Crystal  Case  Functional  Remark  Result
argutite (GeO2)  N_O–N_O, charge +2, atom: N with 1 N at 1.24 Å and 1 Ge at 1.82 Å, part of the defect  r2SCAN ΔSCF  such values missed their lab check  initial-state N 1s binding-energy shift with respect to the N_O defect with charge -1 5.24 eV
a single Ru adatom on W(110) with Ag in a quarter of its top layer  -  DFT (PBEsol)  not checked against measurements; the added element's arrangement is assumed  hopping barrier along the easiest diffusion direction 2.123 eV; exchange diffusion barrier with a surface atom 1.625 eV
Ruddlesden-Popper Sr4Ti3O10 with 4 Ca for Sr in 2 formula units  lowest arrangement found, stress-free, space group Aea2, the ideal Ruddlesden-Popper cell's axes a ≤ b  r2SCAN+rVV10  not checked against measurements; the Ruddlesden-Popper cell can't hold tilts that may lower it; includes local shifts around the defects  polar displacement parallel to a averaged over titanium sites 0.034 Å; polar displacement parallel to b averaged over titanium sites 0.034 Å; average c-axis polar displacement of titanium atoms 0.000 Å
Cu(hfac)2 adsorbed on Al-terminated θ-CuAl2(001) precovered with 1.1 hfac per nm²  1.83 nm² cell, hfac: hexafluoroacetylacetonate  r2SCAN+rVV10//rev-vdW-DF2  the same calculation in rev-vdW-DF2 missed its lab check on clean surfaces; the surface itself rearranges; the layer rearranges into a higher form than its reference, and a lower one may exist; it may split as it lands  adsorption energy difference from the bare surface (positive if weaker) 0.26 eV